First-principles data

We ran r²SCAN+rVV10 with HSE06 band edges on I-42m Ag2BaGeS4(001) on Pnma Ca2Sn(100) and found that its ΔE$_{v}$ (Ag$_{2}$BaGeS$_{4}$ relative to Ca$_{2}$Sn) is -1.78 eV and its ΔE$_{c}$ (Ag$_{2}$BaGeS$_{4}$ relative to Ca$_{2}$Sn) is -0.53 eV. When P63/mmc Nb4AlC3(0001) on R3m MoS2(0001) is calculated with r²SCAN+rVV10 with HSE06 band edges (remark: this method failed a lab check: a barrier's change between two metals on one substrate), the electron Schottky barrier is 0.55 eV and the hole Schottky barrier is 0.86 eV. When cubic ZnS(110)/pyrochlore Lu$_{2}$Sn$_{2}$O$_{7}$(110) is calculated with r²SCAN+rVV10, the W$_{sep}$ is 0.90 J m⁻², the closest atomic contact across the interface is 2.00 Å and the interface dipole barrier is 1.10 eV. We ran r2SCAN meta-GGA on La in place of Si at the interface of SiO2 on Si(001), rough model (1.69×10¹⁴ per cm²) (remark: energies inside the insulator are largely the cost of charging the slab; a lone dopant may differ; an idealized interface; this method failed its lab check) and found that its E(O site, bulk SiO$_{2}$) − E(main interface site) is 3.90 eV.